First-principles data

formula & symmetry & system & method & calculated bandgap [eV] \\
\hline
Ca4Ni4Si3Ge & R3 & +4.5% biaxial strain in the (0001) plane, other dimensions held & HISS & 0.00 \\
orthorhombic InAl2B2Sb4P & Imm2 & - & PBEsol & 0.34 \\
orthorhombic HgZn4S3Se2 & Imm2 & - & HSEsol+SOC & 1.68 \\
triclinic KSeO4 & P-1 & - & HSE06 & 5.40 \\